| Formula | Symmetry | Case | Method | Overpotential of oxygen evolution [V] | Free energy of the step from OH to O [eV] | Free energy of adsorbed OH [eV] |
|---|---|---|---|---|---|---|
| Fe9O10 | P-1 | face: (2 -2 1) | r2SCAN+U | 0.79 | 2.02 | 0.49 |